Simulation summary

formula	system	method	remark	ΔE_rem (minimum over sites found, any ligands supplied by the surface) [eV]
Si(100)-(2×1) with one OH and one H on each dimer, all OH on the same side of the dimer row, after replacing 3.4 OH per nm² by Cl	removal of one surface atom as SiCl(g), 1.18 nm² cell	HSE06//r2SCAN+rVV10	not checked against measurements; an upper bound	6.12